DFT results

When tetragonal Sr$_2$OTe in P4/nmm is calculated with r²SCAN+rVV10, the shear modulus μ is 21 GPa and the Young modulus is 56 GPa.